Calculations on the dissociation of gas-phase Ir(O)H⁺ into IrH⁺ and O with ωB97M-V//ωB97X-D3(BJ) (remark: not checked against measurements) yield a fragmentation energy at 0 K of 3.95 eV.
Calculations on the gas-phase dissociation SiMe(SiH3)⁺ → Si(SiH3) + CH3⁺ with ωB97M-V//ωB97X-D3(BJ) (remark: not checked against measurements) yield a fragmentation energy at 0 K of 5.19 eV.